Simulation summary

At the harmonic transition-state theory on r2SCAN+rVV10//rev-vdW-DF2 level, conversion of surface-bound cyclo[CCH2CH2CHCHCH2CH2CH] to cyclo[CCH2CH2CCHCH2CH2CH] by O adatoms, with OH* as co-product, on Ir(211) (remark: the same calculation in rev-vdW-DF2 missed its lab check on barriers) shows a log10 of the site-normalized forward rate constant in s⁻¹ at unit coverages, 200 °C of -5.2, a log10 of the site-normalized forward rate constant in s⁻¹ at unit coverages, 300 °C of -2.0, a log10 of the site-normalized forward rate constant in s⁻¹ at unit coverages, 400 °C of 0.3 and a log10 of the reverse rate constant in s⁻¹ at 300 °C, per site at unit coverages of -2.1.

According to DD-r2SCAN, a cobalt dopant on a hafnium site in baddeleyite-type HfO2 (net spin moment: 4 μB for charge -1, 3 μB for charge -2) (remark: the host also self-traps holes; from an extrapolated curve; such barriers missed their lab check, and real ones can be far lower) has a classical hole-capture energy barrier from the crossing of the configuration-coordinate curves, initial charge -2 of 0.71 eV.